Q: What does rVV10 give for Bi₃SbS₄Te₂ (space group Pm) (remark: doubtful: the cell and its end members may not have kept one structure)?
A: The E_mix (ref. Bi₂S₂Te and Sb₂S₂Te, both R3̄m) is -0.923 meV atom⁻¹.